Simulation summary

Task: estimate the r2SCAN result for PdCd2 in C2/m.
Answer: mean distance between the cadmium site and the 12 closest atoms 2.955 Å